DFT results

[r2SCAN meta-GGA] Ag₂Mg₂SiO₅ (I4/mcm, No. 140): theoretical electronic band gap = 0.06 eV
[r²SCAN+rVV10] Sn₃Se₅ (Pm, No. 6): theoretical electronic band gap = 0.00 eV
[DFT (PBEsol)] BaCuTiTe₃ (Cmcm, No. 63): theoretical electronic band gap = 0.00 eV
[r2SCAN meta-GGA] ordered BeGa₀.₅Al₂.₅SiN₅ (P2₁, No. 4): theoretical electronic band gap = 5.18 eV